Computed values

| Compound | Space group | System | Functional | Remark | Binding energy of interstitial sulfur to the vacancy excluding ZPE (positive for attraction) [eV] | Energy released when the vacancy captures an interstitial S atom (positive if exothermic, with r²SCAN zero-point correction) [eV] |
|---|---|---|---|---|---|---|
| TaN | #187 | sulfur trapped by the tantalum vacancy, S coordinated by 2 N | PBEsol on rescaled r2SCAN geometries | not checked against measurements; the small cell strains the interstitial, raising its energy | 4.49 | 4.53 |